First-principles data

formula & space group & case & theory & remark & result \\
\hline
cubic Co₄NbZr & F4̄3m, #216 & - & mBEEF & doubtful & net magnetic moment μ 0.8 μB/atom \\
hexagonal Al₅Mo & P6₃22, #182 & ruthenium-on-aluminum substitution (site 2 of 3), substitution level 1/40 & DFT-PBEsol & - & density of electronic states g(E) within roughly 0.4 eV on either side of the Fermi level 0.276 states/eV per atom \\